{"compound": "Zn-doped Σ11(332)[1-10] symmetric tilt grain boundary in bcc Mo", "system": "solute coverage 1.07 atoms/nm²", "method": "RPBE", "remark": "the same calculation in r2SCAN missed its lab check", "segregation energy from its most stable site in bulk Mo (negative if bound) (most stable site) [eV]": -0.48}